crystal; symmetry; system; theory; remark; result
CoGe2O7Sr2; P-42_1m; -; HSE; doubtful; calculated maximum gap around the Fermi energy 3.204 eV
Al2As4Ba2Ca; P-1; Ge on the Al site, 1-in-8 replacement; HSE; -; "calculated maximum gap around the Fermi energy 0.520 eV; calculated highest occupied to lowest unoccupied eigenvalue gap 0.000 eV"
Bi2Se3O10; C2/c; P substituting for Se (3-fold site), 1 in 6; GGA-PBEsol; doubtful; calculated maximum gap around the Fermi energy 1.362 eV
Rb4PbBr6; R-3c; neutral Br vacancy, 44-atom cell; HSE; -; "calculated maximum gap around the Fermi energy 2.475 eV; calculated highest occupied to lowest unoccupied eigenvalue gap 1.589 eV; total spin moment m_s of the cell 1 Bohr magnetons; maximum spin magnetic moment on a single atom 0.293 Bohr magnetons"